DFT results

Calculations on monoclinic intermetallic RhNi5Cu6 [#10] with DFT (PBEsol) yield a cell volume per atom of 11 Å³ per atom.